Calculated properties

1. gas-phase dissociation nBu⁻ → nPr⁻ + CH2, parent molecule: butyl radical: ωB97M-V//ωB97X-D3(BJ) (remark: not checked against measurements; the ion is at best metastable) reaction energy for dissociation at 0 K 4.24 eV
2. pre-reaction complex of the gas-phase ligand exchange TaBr5 + AlI3 → TaBr4I + AlBrI2, multiplicity = 1: PBE0-D3(BJ)//ωB97X-D3(BJ) (remark: not checked against measurements) enthalpy relative to the separated reactants at 298 K -52.9 kJ mol⁻¹
3. Cu (copper) (Fm-3m, cubic), (111) cleavage through a layer of interstitial H, 36.17 H atoms/nm² (2 per primitive in-plane cell), charge-neutral supercell, cleaved between atomic layers 2.06 Å apart: RPBE on rescaled r2SCAN geometries (remark: not checked against measurements; the guests by themselves already part the crystal) ideal work of separation to form two relaxed surfaces -0.156 J m-2
4. B4C (boron carbide) (Cm, monoclinic), antimony replacing carbon, Wyckoff site 2a, coordination number 6 with B ligands, mean distance 1.74 Å, optimal growth conditions for this dopant, elemental-referenced chemical potentials 0 eV (Sb) and -0.55 eV (C): r2SCAN with HSE06 band edges (remark: not converged with the cell's size; not checked against measurements) formation energy at the VBM for charge state +1 3.99 eV, formation energy at the VBM for charge state 0 7.23 eV, formation energy at the VBM for charge state -1 9.87 eV, energy of defect formation with the Fermi level at the gap centre 5.89 eV
5. gas-phase reaction Ir(MeCp)(C2H4)2 + H2 → IrH(C2H4)2 + MeCpH: ωB97M-V//PBE0-D3(BJ) (remark: not checked against measurements) enthalpy change of the reaction at 298 K 196.5 kJ mol⁻¹, free energy change ΔG for the reaction at 298 K, 1 bar 171 kJ mol⁻¹, free energy change ΔG for the reaction at 500 K, 1 bar 154 kJ mol⁻¹, free energy change ΔG for the reaction at 700 K, 1 bar 137 kJ mol⁻¹
6. the reaction cyclo[CH2CH2CH2CH2CH2CH2]* → cyclo[CH2CH2CH2CH2CH2CH]* + H* on Mo(321): harmonic transition-state theory on RPBE//rev-vdW-DF2 log10 of the backward rate constant in site⁻¹ s⁻¹ at 300 °C and unit coverages 0.2, log10 of the reactive sticking coefficient at 300 °C -10.8
7. adsorbate-free W (110) facet, Si atom (in Cl2HSi; bonded to H and 2 Cl, and to 4 W of the surface) of reacted SiHCl3 (split into Cl2HSi (on W) and Cl (on W)), at a coverage of 0.88/nm²: RPBE ΔSCF on r2SCAN+rVV10 geometries (remark: its lab check passed, but had no case like this; other products may be lower) Si 2p3/2 core-level binding energy relative to E_F (calibrated against one experimental peak) 100.56 eV
8. amorphous SiO2 with 4.1 OH per 100 Å² of surface, reaction O-H* + Hf(NMe2)4 → O-Hf(NMe2)3* + HNMe2 (Hf(NMe2)4 = tetrakis(dimethylamido)hafnium) at a full inhibitor layer of butanoic acid (bound by nPrCOOH + OH* → C4H7O2* + H2O; 3.4 per nm²), less one molecule per cell,, 1.45 nm² supercell: r2SCAN+rVV10 (remark: not checked against measurements; one patch of a glass that a learned potential made; the slab has a lower form) ΔE_rxn (separated reactants → adsorbed products) -2.85 eV, ΔE, separated reactants → separated products -1.87 eV
9. amorphous oxide of Ga and Zn in the atomic ratio 1:2, Zn atom (bonded to 5 O; 2.59 Å from the defect) at an O vacancy (charge +2; the missing O was bonded to 4 Zn; nearest metals Zn at 2.2 Å, Zn at 2.6 Å, Zn at 3.0 Å, Ga at 3.1 Å and Zn at 3.2 Å): DFT (r2SCAN) (remark: not checked against measurements; a learned potential made the glass; without the cell's charged background, about 0.2 eV higher per unit of positive charge; with the core hole its sign may differ) ΔE_B(Zn 1s, initial state) with respect to the pristine-film Zn average 0.51 eV, change in the atom's initial-state Zn 1s binding energy on introducing the defect 0.19 eV
10. amorphous InGaZnO4 with a low mass density of 4.75 g cm⁻³, O atom (bonded to 2 In, 1 Ga and 1 Zn; 2.52 Å from the defect) at an O vacancy holding two H (charge 0; as two H on metals; the missing O was bonded to 2 In and 1 Ga; nearest metals Ga at 1.7 Å, In at 2.0 Å, In at 2.4 Å, Ga at 3.3 Å and Zn at 3.8 Å): LAK on r2SCAN geometries (remark: such values missed their lab check; a learned potential made the glass) ¹⁷O quadrupolar coupling constant C_Q 4.03 MHz
11. amorphous InGaZnO_x (In/Ga/Zn molar ratio 2/1/2), In atom (neighbours O at 2.10, 2.10, 2.19, 2.20, 2.23 and 2.31 Å; nearest metal Ga at 3.04 Å; 4.02 Å from the defect) at an O vacancy (charge +1; the missing O was bonded to 2 Ga and 1 Zn; nearest metals Ga at 1.6 Å, Ga at 1.9 Å, Zn at 2.1 Å, Zn at 3.0 Å and In at 3.2 Å): HSE06 on r2SCAN geometries (remark: not checked against measurements; a learned potential made the glass; this method's Ga and In couplings were 30 to 70% too small in two measured radicals; the isotropic part lacks core polarization; this form is never the stable one in HSE06) ¹¹⁵In hyperfine tensor average (A_xx + A_yy + A_zz)/3 28.3 MHz, smallest-magnitude principal value of the ¹¹⁵In hyperfine tensor 27.2 MHz, principal value of A(¹¹⁵In) with the second-largest magnitude 27.9 MHz, ¹¹⁵In hyperfine interaction along the principal axis of strongest coupling 29.8 MHz
12. amorphous Ga-Zn oxide (Ga:Zn = 1:1), O atom (of a hydroxyl; neighbours Ga at 1.90 Å (which has 3 O), Ga at 2.02 Å (5 O); H at 0.976 Å; 0.98 Å from the defect) at an O vacancy holding two H (charge +2; as one H on metal and a hydroxyl; the missing O was bonded to 2 Ga and 2 Zn; nearest metals Ga at 1.8 Å, Zn at 2.6 Å, Zn at 2.9 Å, Ga at 3.0 Å and Zn at 3.1 Å): DFT (r2SCAN) (remark: such values missed their lab check; a learned potential made the glass) ¹⁷O quadrupolar coupling constant C_Q 7.15 MHz, quadrupolar asymmetry parameter η_Q 0.67
13. Mo in place of one Al atom 4.4 Å below the Al/Ir-terminated IrAl(110) surface: rev-vdW-DF2 Mo height above the topmost atoms of the clean surface -4.30 Å, Mo displacement from the ideal lattice site 0.10 Å, closest molybdenum–iridium contact distance 2.55 Å, closest molybdenum–aluminum contact distance 2.99 Å, Bader net atomic charge Q(Mo) 1.01 e, largest shift in a host atom's position 0.14 Å
14. reaction Ti(CH3)2Cp2* → Ti(CH3)Cp2* + CH3* on Al-terminated Al3Ti(110): RPBE//rev-vdW-DF2 (remark: it probably has a faster way to split; an earlier saddle may be higher; the reactant is unbound in this method, so this means little) activation barrier relative to the adsorbed reactant 0.22 eV
15. bare (0001) face of ruthenium, reaction HfCp(NMe2)3 → Hf(C5H5)(NMe2)2* + NMe2* (HfCp(NMe2)3 = (cyclopentadienyl)tris(dimethylamido)hafnium) at a full inhibitor layer of butanoic acid (bound by nPrCOOH → C4H7O2* + ½ H2; 6.3 per nm²), 10 Pa gas pressure, 1.57 nm² cell: transition-state theory on optB88-vdW//r2SCAN+rVV10 (remark: not checked against measurements; a surface atom is drawn up, over an unknown barrier; an inhibitor lifts off the surface, over an unknown barrier; from a constrained structure, not a true saddle; includes a rearrangement of the surface; its electronic state is in doubt; the inhibitors move aside, over an unknown barrier; with estimated vibrations) Arrhenius E_a of the reaction from the adsorbed state at 250 °C 5.77 eV, log10[k(250 °C)/s⁻¹] for the adsorbed precursor state reacting -47.3, log10 of the reaction probability per impingement at T = 250 °C -59.6
16. the gas-phase dissociative ionization e⁻ + Te(SiMe3)Cl → TeCl⁺ + SiMe3 + 2 e⁻: CCSD(T)//ωB97X-D3(BJ) (remark: not checked against measurements) thermochemical threshold E_th(0 K) 11.69 eV
17. elementary step CH3CH* + * → CH2CH* + H* on Pt(111): RPBE//rev-vdW-DF2 (remark: not checked against measurements) reaction energy relative to isolated adsorbed species, without coadsorbate interactions -0.04 eV
18. surface reaction CH3C(O)NCH2* + O* ⟶ CH3C(O)NCH* + OH* on the Co(0001) slab: harmonic transition-state theory on optB88-vdW//rev-vdW-DF2 (remark: the same calculation in rev-vdW-DF2 missed its lab check on barriers) log10 of the forward rate constant in s⁻¹ at 200 °C, per site at unit coverages 1.6, log10 of the forward rate constant in s⁻¹ at 300 °C, per site at unit coverages 3.7, log10 of the forward rate constant in s⁻¹ at 400 °C, per site at unit coverages 5.1, log10 of the backward rate constant in site⁻¹ s⁻¹ at 300 °C and unit coverages 5.7
19. 180° domain wall on the (11-20) plane in wurtzite Al0.750Mg0.125Hf0.125N, armchair-type inversion domain boundary, one disorder realization with 240 sites: HSE06 on r2SCAN+rVV10 geometries (remark: not checked against measurements) domain-wall energy 256 mJ/m², mean areal energy barrier for flat-wall motion over one step 190 mJ/m²
20. amorphous oxide of In and Zn in the atomic ratio 5:1, In atom (bonded to 6 O at 2.09 to 2.41 Å), sample 1, generated by quenching, no defect introduced: HSE06 on r2SCAN geometries (remark: such values missed their lab check, which had only other elements; a learned potential made the glass; the sign means little, as η is near 1) QCC C_Q for In-115 -195 MHz
21. fragmentation of gaseous CoCl2(OH2)⁺ to CoCl(OH2)⁺ and a neutral Cl atom: ωB97M-V//ωB97X-D3(BJ) (remark: not checked against measurements) reaction energy for dissociation at 0 K 1.72 eV
22. a parallel bilayer of WS2 on MoS2 in AbA CaC stacking, sites lettered from the bottom, anions in capitals, strained to a common lattice: rev-vdW-DF2 with spin-orbit coupling (remark: not checked against measurements) calculated band gap E_g 1.24 eV
23. a 6-atom Al cluster on bare tetragonal W2N(001), of the β-Mo2N type, unreacted with the surface: r2SCAN+rVV10 (remark: this method missed its lab check; the program warned about an electronic state; the slab's magnetism may be an artefact; the surface is metastable, as it has a lower form) energy of the heaped or upright form less the flat-lying form 0.90 eV
24. the reaction SiBr2I* → SiBrI* + Br* on Si-terminated Mo3Si(110): r2SCAN+rVV10//rev-vdW-DF2 (remark: the same calculation in rev-vdW-DF2 missed its lab check) activation barrier relative to the adsorbed reactant 0.30 eV
25. the gas-phase ligand exchange WOCl4 + BH3 → WH(O)Cl3 + BH2Cl: PW6B95-D3(BJ)//ωB97X-D3(BJ) (remark: not checked against measurements) ΔH of reaction at 298 K -21.5 kJ mol⁻¹
26. aqueous [Ru(NH3)(OH)(H2O)4]²⁺, octahedral, doublet: B3LYP-D4/C-PCM with no outer waters highest normal-mode frequency (harmonic) 3804 cm^-1
27. MgO(111) after surface hydroxylation, with 13.1 OH/nm² in bridging positions, surface Mg atom (bonded to 5 O, and to O of the adsorbate; 1.1 Å below the adsorbate-free surface's top heavy atom; one of 3 alike) beside the adsorbed product of the step OH* + CF3COOH → O2CCF3* + H2O, at a coverage of 1.09/nm²: r2SCAN ΔSCF on r2SCAN+rVV10 geometries (remark: its lab check passed, but had no case like this; the product may have lower forms) ΔBE(Mg 2p3/2) vs. the substrate peak 0.41 eV, initial-state term of ΔE_B(Mg 2p3/2) relative to the substrate line 0.25 eV, final-state (screening) contribution to the Mg 2p3/2 binding energy shift from the substrate line 0.16 eV
28. diamond cubic silicon (Fd-3m, cubic), aluminum interstitial, charge +1, atom: Si with 4 Si at 2.36 to 2.42 Å and 1 Al at 2.48 Å, 2.5 Å from the defect: HSE06 ΔSCF on r2SCAN geometries (remark: such values missed their lab check; one k-point can split like atoms by about 0.3 eV; the frozen core may make Si's shifts 10 to 20% too large) Si 2p core-electron binding energy shift (ΔCEBE) relative to the pristine lattice 0.66 eV
29. fluorinated wurtzite ZnO(10-10) with 11.9 F/nm², reaction Zn(acac)2* → Zn vacancy + Zn(acac)2(g) at a top Zn atom (originally bonded to 4 F and 1 O), 1.34 nm² surface cell: RPBE//r2SCAN+rVV10 (remark: not checked against measurements; crowded by its periodic images; the surface is metastable, as it has a lower form) etch product desorption energy -1.11 eV
30. calcium- and titanium-codoped wurtzite AlN, with 16.7% and 16.7% of cation sites occupied, respectively, no applied stress, one SQS realization with cell contents Al32Ca8Ti8N48: DFT (r2SCAN) c-axis longitudinal acoustic velocity with piezoelectric stiffening 8.84 km s⁻¹
31. the gas-phase reaction InF3(PH3) → InF3 + PH3: PBE0-D3(BJ) (remark: this method missed its lab check) bond dissociation energy at 298 K (as an enthalpy) 85.3 kJ mol⁻¹, reaction entropy ΔS_r (298 K, 1 bar) 126 J/(mol K)
32. C36 Laves phase TiCr2, structure optimized with r2SCAN: DFT (r2SCAN) average carrier speed at the Fermi level 3.68 ×10⁵ m/s